We ran r2SCAN meta-GGA on the oxygen monovacancy in the near-interface region of nitrogen-incorporated SiO2 on the 4H-SiC polar faces (0.6 Å into the amorphous SiO2 from interface 2, the C face, (000-1), of 4H-SiC against nitrided SiO2, total charge 0, reaction: Si-C + H2O → Si-OH + H-C) (remark: one path at one site in one model; an end point may not be fully relaxed; may include a change elsewhere in the stack; not checked against measurements) and found that its transition-state energy relative to the isolated neutral site and gas-phase H2O is 1.17 eV and its energy change from the isolated neutral site and gaseous H2O to the final state is -0.82 eV.